r²SCAN+rVV10 predicts that In (101) in contact with wurtzite-type ZnO (11−20) (remark: this method failed a lab check: a work of adhesion's change between two substrates) has an ideal work of separation of 0.950 J/m², a Wad (capped at 2γ_metal) of 0.948 J/m² and a wetting angle of 33.3 °.
r²SCAN+rVV10 predicts that Fm-3m Ag(100) on Fd-3m Ge(111), fit 3 (remark: this method failed a lab check: work of separation) has an ideal work of separation of 1.97 J/m².
r²SCAN+rVV10 gives P212121 BaGeO3(001) on R-3c Al2O3(0001) an ideal work of separation of 1.73 J/m², a shortest distance across the interface of 1.77 Å and an interface dipole potential of -1.04 eV.
r²SCAN+rVV10 gives P63/mmc C(0001) on P63/mmc MnAs(10-11), fit 2 an ideal work of separation of 0.543 J/m², a shortest distance across the interface of 2.41 Å and a Φ(film) − Φ(substrate) of 0.700 eV.
r²SCAN+rVV10 gives ZrS (001) [P4/nmm]/BaS (100) [Fm-3m] (remark: this method failed a lab check: work of separation) an ideal work of separation of 0.443 J/m².
r²SCAN+rVV10 gives PtGe2 (010) [Pnnm]/Pd7Se2 (001) [P21/c] an ideal work of separation of 2.58 J/m², a shortest distance across the interface of 2.37 Å and a Φ(film) − Φ(substrate) of -0.237 eV.
r²SCAN+rVV10 predicts that SiO2 (101) [P41212]/Mg2NF (100) [I41/amd] has an ideal work of separation of 2.40 J/m², a shortest distance across the interface of 1.65 Å and an interface dipole potential of 3.84 eV.
r²SCAN+rVV10 gives InAs (110) [F-43m]/BeSe (110) [F-43m] an ideal work of separation of 0.199 J/m², a shortest distance across the interface of 2.29 Å and an interface dipole potential of -0.0918 eV.
r²SCAN+rVV10 gives P41212 TeO2(100) on Fm-3m BaTe(100) an ideal work of separation of 0.600 J/m², a shortest distance across the interface of 2.63 Å and an interface dipole potential of -0.0641 eV.
r²SCAN+rVV10 predicts that ZnTe (111)B [F-43m]/Al2O3 (0001) [R-3c], coincidence cell 2 has an ideal work of separation of 1.08 J/m², a shortest distance across the interface of 1.99 Å and an interface dipole potential of 0.570 eV.
r²SCAN+rVV10 predicts that Pmmn CuTe(001) on P63mc GaN(10-10) (remark: this method failed a lab check: work of separation) has an ideal work of separation of 0.428 J/m².
r²SCAN+rVV10 gives InN (11-20) [P63mc]/AlInN2 (010) [Pmc21] [wurtzite (10-10)], coincidence cell 2 an ideal work of separation of 1.60 J/m², a shortest distance across the interface of 1.55 Å and an interface dipole potential of 0.489 eV.